DFT (r2SCAN) predicts that an O atom (bonded to 2 Ga and 1 Zn; 2.78 Å from the defect) at an O vacancy holding one H (charge -1; as H on metal; the missing O was bonded to 1 In, 2 Ga and 1 Zn; nearest metals Ga at 1.8 Å, In at 2.5 Å, Ga at 2.5 Å, Zn at 2.7 Å and Zn at 2.9 Å) in amorphous InGaZnO4 of low density (5.53 g/cm³) (remark: such values missed their lab check; a learned potential made the glass; it may ionize in a larger cell; metals trap two of the electrons, and in HSE06 such forms are almost never as stable as charge +1; includes a lasting rearrangement of the glass) has a quadrupole coupling C_Q of ¹⁷O of 5.02 MHz and a field-gradient asymmetry η of 0.81.
DFT (r2SCAN) predicts that an O atom (bonded to 2 In and 1 Ga at 1.91 to 2.23 Å) in amorphous In-Ga oxide (In:Ga = 1:2) (defect-free, quenched sample 1) (remark: such values missed their lab check; a learned potential made the glass) has a quadrupole coupling C_Q of ¹⁷O of 4.94 MHz and a field-gradient asymmetry η of 0.40.
LAK on r2SCAN geometries gives an O atom (bonded to 4 Zn; 3.39 Å from the defect) at an O vacancy holding one H (charge +1; as H on metal; the missing O was bonded to 2 In and 2 Zn; nearest metals Zn at 2.0 Å, In at 2.3 Å, Zn at 2.4 Å, In at 2.5 Å and Zn at 2.9 Å) in amorphous mixed oxide of indium, gallium and zinc in the atomic proportions 5:1:6 (remark: such values missed their lab check; a learned potential made the glass) a quadrupole coupling C_Q of ¹⁷O of 1.69 MHz.
r2SCAN with semicore states gives an O atom (bonded to 1 In, 1 Ga and 1 Zn at 1.82 to 2.20 Å) in amorphous In-Ga-Zn oxide (In:Ga:Zn = 2:2:1) (defect-free, quenched sample 1) (remark: such values missed their lab check; a learned potential made the glass) a quadrupole coupling C_Q of ¹⁷O of -3.53 MHz.